crystal & symmetry & functional & remark & enthalpy of formation [eV/atom] \\
\hline
MgCdZnSe3 & Imm2 & r2SCAN & - & -1.01 \\
VNbO4 & C2/c & HSE06 & - & -2.70 \\
LaY3Cu4S4Te4 & P1 & r2SCAN & - & -1.40 \\
Ag2Cu5 & I4/mmm & MACE-MPA-0 (machine-learned potential) & - & 0.05 \\
Cu3AgGe2S6 & P1 & HSE06 & - & -0.39 \\
CdZn2STeSe & Cm & rVV10 & doubtful: it includes the strain energy of another functional's geometry & -0.60 \\
RuRh2Pt & I-4m2 & HSE06 & doubtful: it includes the strain energy of another functional's geometry & 0.02 \\
In2Ga5Sb7 & Cm & LDA & - & -0.13 \\